DFT results

- Fe2VO5 (C2/c, No. 15): r²SCANh (remark: the magnetic order is undecided) largest atomic moment 3.87 μB, magnetisation 0.00 T
- Cr7N (P-1): r2SCAN meta-GGA largest atomic moment 2.74 μB, magnetisation 0.00 T, size of the spin polarisation at Fermi level 0.00 %
- Ta4CoC2 (Cmcm, No. 63): r2SCAN meta-GGA largest atomic moment 1.06 μB, magnetisation 0.00 T, size of the spin polarisation at Fermi level 0.00 %, lead of parallel spins over the best other order -10 meV per magnetic atom
- Ba4FeNbO8 (P21/c, No. 14): r²SCAN+U (remark: the magnetic order is undecided) largest atomic moment 3.69 μB, magnetisation 0.12 T, lead of parallel spins over the best other order 0.0 meV per magnetic atom
- Ba3Fe2Sc2Si2O5 (I4/mmm): r2SCAN meta-GGA largest atomic moment 2.45 μB, magnetisation 0.00 T, size of the spin polarisation at Fermi level 0.00 %, lead of parallel spins over the best other order -76 meV per magnetic atom
- GaCrGeS5 (P-1, No. 2): r²SCAN+rVV10 largest atomic moment 2.74 μB, magnetisation 0.00 T, lead of parallel spins over the best other order -11 meV per magnetic atom
- Ni23B6 (Fm-3m): DFT (PBEsol) (remark: the magnetic order is undecided) largest atomic moment 0.34 μB, magnetisation 0.07 T, size of the spin polarisation at Fermi level 30 %, lead of parallel spins over the best other order 2 meV per magnetic atom
- Cu2NiSnS4 (CNTS) (Fmm2, No. 42): r2SCAN meta-GGA largest atomic moment 1.22 μB, magnetisation 0.00 T, size of the spin polarisation at Fermi level 0.00 %, lead of parallel spins over the best other order -32 meV per magnetic atom
- V9GaSn2 (P-3c1): r2SCAN meta-GGA largest atomic moment 1.41 μB, magnetisation 0.00 T, size of the spin polarisation at Fermi level 0.00 %, lead of parallel spins over the best other order -41 meV per magnetic atom
- NbCrP3 (C2/m, No. 12): r²SCAN+rVV10 largest atomic moment 1.84 μB, magnetisation 0.00 T, size of the spin polarisation at Fermi level 0.00 %, lead of parallel spins over the best other order -53 meV per magnetic atom
- Ta9Os15Al8 (F-43m): r2SCAN meta-GGA largest atomic moment 0.94 μB, magnetisation 0.00 T, size of the spin polarisation at Fermi level 0.00 %, lead of parallel spins over the best other order -16.1 meV per magnetic atom
- Ba5Ru2O9(O2) (C2/c, No. 15): r2SCAN meta-GGA largest atomic moment 1.42 μB, magnetisation 0.00 T, lead of parallel spins over the best other order -36 meV per magnetic atom